Simulation summary

formula, system, functional, bond length from Zr to the ligand's O on N [Å], bond length from Zr to the ligand's amine N [Å], bond length from Zr to hydroxide [Å], shortest bond length from Zr to water [Å], longest bond length from Zr to water [Å]
[Zr(NH2O)(OH)(H2O)5]²⁺ in aqueous solution, "distorted dodecahedral, singlet, ligand bound by 1 O on N and 1 amine N; ligand, in any protonation state: hydroxylamine", B3LYP-D4/C-PCM with no outer waters, 2.051, 2.225, 2.007, 2.281, 2.358